Computed values

AuIn4Ir2 [R-3m] by r2SCAN => N(E_F) 0.44 per eV per atom
F3RbV [Pm-3m] by HSE06 => largest sphere-integrated V moment magnitude 2.29 μB
CsKO5Rb2Sb2 [Cm] by r2SCAN => V/N 24 A^3/atom
AlNi9Sb2 [P4/mmm] by r2SCAN => imaginary part of the interband dielectric function at 0.5 eV 31, imaginary part of the interband dielectric function at 0.75 eV 56, imaginary part of the interband dielectric function at 1 eV 62, imaginary part of the interband dielectric function at 1.25 eV 54, imaginary part of the interband dielectric function at 1.5 eV 46, imaginary part of the interband dielectric function at 2 eV 22
CaCuV2O7 [P2/c] by r2SCAN => band gap pressure coefficient -16.2 meV/GPa, calculated V(dE_g/dV) 1.24 eV, calculated derivative of the smallest direct gap with respect to ln V 1.28 eV, slope of ln(magnetic moment) vs. ln(volume) 0.13, K 76.8 GPa
Cl6CsSnTl [P312] by r2SCAN+rVV10 => Sn–Cl nearest-neighbor distance 2.45 angstrom, Tl–Cl nearest-neighbor distance 3.17 angstrom, Cs–Cl nearest-neighbor distance 3.43 angstrom
AuNb2Sn [P4/mmm] by r2SCAN => Au–Sn nearest-neighbor distance 2.87 angstrom, shortest Nb–Nb distance 2.87 angstrom
CoNbTe5 [Cmcm] by r2SCAN+rVV10 => formation energy -0.3 eV atom⁻¹
Au2Ba8PPd [P2/m] by r2SCAN => ρλ product along the least favorable axis 77.5 ×10⁻¹⁶ Ω m²
Nb3AuC [Cmcm] by r2SCAN => L* 80, CIELAB a* (+ red, − green) -2, b* value 3, C*_ab 4
AgCl6ScTl2 [I4/m] by HSE06 => calculated E_gap 4.5 eV
beta-B2HfO5 by GW (G0W0@r2SCAN) => calculated minimum direct energy gap 7.31 eV, QP weight at the VBM 0.80, Z(CBM) 0.83, calculated electronic band gap E_g with SOC included 7.18 eV, calculated direct band gap with SOC 7.30 eV
Ca2MgSn3Te6 [C2/m] by HSE06 => calculated E_gap 0.8 eV
BaInCr2O8 [P-3] by r2SCAN+U => magnetic moment on the chromium atom 0.43 μB
BaAg [Pnma] by r2SCAN => unscreened free-carrier plasma energy ħω_p 2.60 eV, smallest principal Drude plasma energy ħω_p 2.41 eV, ħω of the lowest plasmon 7.56 eV, LSPR quality factor −ε′/ε″ (λ = 633 nm) 0.60, absorptance averaged over the solar spectrum in the opaque limit 42 %, visible light transmittance of a 10 nm film 44 %
Ba2Ge3Pd4Sb [P-4m2] by r2SCAN => magnitude of C_Q(Sb) 281 MHz, highest NQR transition frequency for Sb 84.3 MHz
Bi2Sn5Y3 [Cmmm] by r2SCAN+rVV10 (remark: metallic, and in good metals electrons carry most of the heat) => bulk-to-shear modulus ratio 2.27, speed of longitudinal sound waves 3.56 km s⁻¹, transverse acoustic velocity 1.88 km s⁻¹, v_m 2.10 km s⁻¹, Θ_D 209 K, κ_ph,min 0.45 W/mK
double perovskite CoMnO6Y2 by r2SCAN+U => V_zz(Mn) 1.22 ×10²¹ V/m², asymmetry parameter of the electric field gradient at Mn 0.44, magnitude of C_Q(Mn) 9.74 MHz, highest NQR transition frequency for Mn 2.82 MHz
GeN2SnY4 [P-6m2] by r2SCAN => calculated electronic band gap E_g with SOC included 0.00 eV
InLaO6W [P-31c] by r2SCAN => W–O nearest-neighbor distance 1.93 angstrom, In–O nearest-neighbor distance 2.15 angstrom, La–O nearest-neighbor distance 2.46 angstrom
AsIn2Sb [P-4m2] by r2SCAN+rVV10 => Re(ε) at 633 nm 13, imaginary dielectric function ε_2(633 nm) 11
CoPPd [P4/nmm] by r2SCAN => L* 74, CIELAB a* (+ red, − green) -3, b* value 7, C*_ab 8
K2HgThI6 [R3] by r2SCAN+rVV10 => Th–I nearest-neighbor distance 3.07 angstrom, K–I nearest-neighbor distance 3.44 angstrom, K–Hg nearest-neighbor distance 3.75 angstrom
Cu6Au5Sb [Immm] by r2SCAN => ρλ product along the least favorable axis 13.8 ×10⁻¹⁶ Ω m²